Calculated properties

P substituting for Cu at the Σ5 (310)[001] symmetric tilt grain boundary in θ-CuAl2, areal solute density 1.1 atoms/nm² | r2SCAN meta-GGA (remark: not checked against measurements; may include another fault beside the boundary) | segregation energy relative to the equivalent site in bulk CuAl2 (negative if bound), most stable site: -0.46 eV